Formula & Symmetry & System & Method & Remark & Result \\
\hline
Hg4MgTe5 & I-4m2, tetragonal & - & GGA-PBE & doubtful: the gap is so narrow that the bands may be crossed or inverted & calculated minimum direct band gap 0.062 eV \\
SbIn2P3 & P-6m2, hexagonal & in the SbIn2As3 lattice & r2SCAN+D3(BJ) & doubtful & electronic DOS in a window of about ±0.2 eV centered on the Fermi energy 0.408 states/eV per atom \\
fluorite cadmium difluoride & Fm-3m, cubic & pressurized to 8 GPa & PBE+D3 & - & hole effective mass mh* harmonically averaged over directions 2.748 mₑ \\
HgNi3C & Pm-3m, cubic & - & LAK & - & volume per atom 12 Å³/atom \\
NbV3Li3O8 & C2/m, monoclinic & - & GGA-PBE & - & net magnetization 0.1 Bohr magnetons per atom \\
Ge2SiN4 & Cc, monoclinic & [100], [010] shear strain component = +2.4% & GGA-PBE & - & nearest-neighbor distance averaged over all atoms 1.793 Å; minimum first-shell coordination distance d_min of Si 1.751 Å; distance from silicon to the furthest atom in its first coordination sphere 1.794 Å \\
Al2Ga4N3P3 & P3m1, trigonal & +1% isotropic strain within the (0001) plane & GGA-PBEsol & - & volume per atom 15 Å³/atom \\
YAlSi2O7 & C2 & - & GGA-PBE & - & lowest zone-centre optic mode frequency (negative when imaginary) 103.8 1/cm \\
HfZrW2Cr2 & Imm2 & -0.8% uniaxial strain along [010] & SevenNet-0 (machine-learned potential) & - & volume per atom 17 Å³/atom \\
Ga4Se3S & P3m1, trigonal & [11-20], [0001] shear strain component = +3.6% & vdW-DF & - & me* 0.14 mₑ \\
BiCuAgPd & P3m1, trigonal & - & PET-OMAD-S (machine-learned potential) & without LO-TO splitting & ω_max(Γ) 191 1/cm \\
Ni3Li2SbO8 & R-3m, rhombohedral & +4.5% biaxial strain in (0001), no Poisson relaxation & GGA-PBEsol & - & net magnetization 0.2 Bohr magnetons per atom \\